DFT results

With r2SCAN+U, from the elastic constants, we obtain for CrSbO4 in Cmmm a v_L (polycrystal) of 7.91 km s⁻¹, a shear-wave speed in the polycrystal of 4.42 km s⁻¹ and a θ_D from the elastic constants C_ij of 649 K.